DFT (PBEsol) gives Sr2GeO4 in P21/m (at 4 GPa) a direction-averaged optical dielectric constant of 3.428 and a long-wavelength index of refraction (isotropic average) of 1.851.
DFT (PBEsol) gives BaCa5Sr2Ta4O18 in P-6 a direction-averaged optical dielectric constant of 3.705, a long-wavelength index of refraction (isotropic average) of 1.925 and a birefringence (ne − no) of -0.139.
r2SCAN+D3(BJ)-ATM predicts that B6Sb5P in P31m (remark: doubtful) has a direction-averaged optical dielectric constant of 10.50 and a long-wavelength index of refraction (isotropic average) of 3.240.
r2SCAN+D4 gives K2CaBr4 in C2/m a direction-averaged optical dielectric constant of 2.730 and a long-wavelength index of refraction (isotropic average) of 1.652.
DFT-LDA predicts that TaCoGe in F-43m has a direction-averaged optical dielectric constant of 19.80, a long-wavelength index of refraction (isotropic average) of 4.450 and a birefringence (ne − no) of 0.000.
DFT (PBEsol) gives RbKNa2S2 in P4mm a direction-averaged optical dielectric constant of 3.639, a long-wavelength index of refraction (isotropic average) of 1.908 and a birefringence (ne − no) of 0.006.
DFT (PBEsol) gives CsLi2N in P1 (remark: doubtful) a direction-averaged optical dielectric constant of 6.971 and a long-wavelength index of refraction (isotropic average) of 2.640.
DFT (PBEsol) predicts that BeZn3Se3Te in R3m (remark: doubtful) has a direction-averaged optical dielectric constant of 7.569 and a long-wavelength index of refraction (isotropic average) of 2.751.
DFT (PBEsol) gives K6Au2Se3S in R3 a direction-averaged optical dielectric constant of 3.803, a long-wavelength index of refraction (isotropic average) of 1.950 and a birefringence (ne − no) of 0.402.
DFT (PBEsol) predicts that rh-In2O3 ((11-20) in-plane biaxial strain of -0.75%) (remark: doubtful) has a direction-averaged optical dielectric constant of 5.120 and a long-wavelength index of refraction (isotropic average) of 2.263. In the lab, unstrained In2O3 (Ia-3) shows an electronic permittivity of 4.5 and a refractive index of 2.05 (298 K, at photon energy near the band gap).
N12 gives Sr2CaSnTe2Se2 in P2/m ([001]–[010] shear strain: +2.4%) a direction-averaged optical dielectric constant of 7.714 and a long-wavelength index of refraction (isotropic average) of 2.777.
DFT-LDA gives Cd2BN2Cl in C2/c a direction-averaged optical dielectric constant of 4.444 and a long-wavelength index of refraction (isotropic average) of 2.108.